Simulation summary

Calculations on the neutral point defect Vac_O (site 1 of 7) in disodium hexatitanate in C2/m, monoclinic (simulation box of 42 atoms) with PBEsol+DMFT yield a largest long-lived d-shell local moment in the paramagnetic state of 0.828 μ_B and a max. d-shell μ_inst of 1.381 μ_B.
Calculations on Mg14MnY in P-6m2, hexagonal with PBEsol+DMFT yield a largest long-lived d-shell local moment in the paramagnetic state of 3.700 μ_B and a max. d-shell μ_inst of 3.768 μ_B.
Calculations on a (100)-oriented surface of CGe2Mn2Zr2 in I4/mmm, tetragonal (slab thickness = 5.7 Å) with PBEsol+DMFT yield a largest long-lived d-shell local moment in the paramagnetic state of 3.501 μ_B and a max. d-shell μ_inst of 3.671 μ_B.
Calculations on Ti3VS8 in Immm with PBEsol+DMFT yield a largest long-lived d-shell local moment in the paramagnetic state of 0.833 μ_B, a max. d-shell μ_inst of 1.921 μ_B and a quasiparticle mass enhancement of 1.528.
With PBEsol+DMFT, we obtain for NbMoCuAl3 in P63mc a largest long-lived d-shell local moment in the paramagnetic state of 0.104 μ_B, a max. d-shell μ_inst of 1.773 μ_B and a quasiparticle mass enhancement of 1.104.
Calculations on Sb2Se4V in P-1, triclinic with PBEsol+DMFT yield a largest long-lived d-shell local moment in the paramagnetic state of 3.007 μ_B and a max. d-shell μ_inst of 3.137 μ_B.
With PBEsol+DMFT, we obtain for TiMnTe4 in P-3m1 a largest long-lived d-shell local moment in the paramagnetic state of 3.100 μ_B and a max. d-shell μ_inst of 3.333 μ_B.
Calculations on NiCo2Pt in P3m1 with PBEsol+DMFT yield a largest long-lived d-shell local moment in the paramagnetic state of 1.036 μ_B, a max. d-shell μ_inst of 1.715 μ_B and a quasiparticle mass enhancement of 2.416.
With PBEsol+DMFT, we obtain for GaMg2MnN4 in Pmn21, orthorhombic a largest long-lived d-shell local moment in the paramagnetic state of 1.918 μ_B and a max. d-shell μ_inst of 2.420 μ_B.
With PBEsol+DMFT, we obtain for Mo2N4TiV in P2/m, monoclinic a largest long-lived d-shell local moment in the paramagnetic state of 0.227 μ_B, a max. d-shell μ_inst of 1.736 μ_B and a quasiparticle mass enhancement of 1.237.
With PBEsol+DMFT, we obtain for MoOCl3 in C2 a largest long-lived d-shell local moment in the paramagnetic state of 0.869 μ_B and a max. d-shell μ_inst of 1.714 μ_B.
Calculations on the neutral point defect Vac_Ni (next to 8 Cu and 4 Ni) in Cu4Ni3 in I4/mmm, tetragonal (simulation box of 35 atoms) with PBEsol+DMFT yield a largest long-lived d-shell local moment in the paramagnetic state of 0.267 μ_B and a max. d-shell μ_inst of 1.011 μ_B.
Calculations on a (10-11)-oriented surface of hexagonal iron monogermanide (slab thickness = 4.8 Å) with PBEsol+DMFT yield a largest long-lived d-shell local moment in the paramagnetic state of 1.394 μ_B, a max. d-shell μ_inst of 2.131 μ_B and a quasiparticle mass enhancement of 3.058.
With PBEsol+DMFT, we obtain for a (001)-oriented surface of NiTi martensite (slab thickness = 4.6 Å) a largest long-lived d-shell local moment in the paramagnetic state of 0.194 μ_B, a max. d-shell μ_inst of 1.669 μ_B and a quasiparticle mass enhancement of 1.267.
Calculations on Cu substituting for Ni in Rh7Ni in Fm-3m (1 in 4) with PBEsol+DMFT yield a largest long-lived d-shell local moment in the paramagnetic state of 0.388 μ_B and a max. d-shell μ_inst of 1.321 μ_B.
With PBEsol+DMFT, we obtain for a (11-20)-oriented surface of CoFeNi3 in R3m, rhombohedral (slab thickness = 4.9 Å) a largest long-lived d-shell local moment in the paramagnetic state of 2.727 μ_B and a max. d-shell μ_inst of 2.883 μ_B.